First-principles data

Calculations on W(110) on a TaN-terminated ε-TaN-type TaN(11−21) substrate with r2SCAN+rVV10 yield a separation work of 3.61 J/m2, a work of adhesion Wad (at most 2γ_metal) of 3.61 J/m2, a θc of 94.5 ° and an equilibrium interfacial distance d0 of 2.02 angstrom.
Calculations on C2/m BaBiO3(111) on P21/c As2Se3(010), fit 2 with r2SCAN+rVV10 with HSE06 band edges yield a valence band offset (film relative to the substrate) of -0.121 eV and a conduction band offset (film relative to the substrate) of -1.50 eV.
With r2SCAN+rVV10 with HSE06 band edges, we obtain for Fd-3m ZnAl2S4(100) on F-43m BN(100), fit 2 a valence band offset (film relative to the substrate) of -0.733 eV and a conduction band offset (film relative to the substrate) of -3.11 eV.
With r2SCAN+rVV10 with HSE06 band edges, we obtain for Fm-3m VN(100) on Pnma SrSnO3(010) (remark: this method failed a lab check: a barrier's change between two metals on one substrate) a ΦBn of -0.146 eV and a ΦBp of 3.72 eV.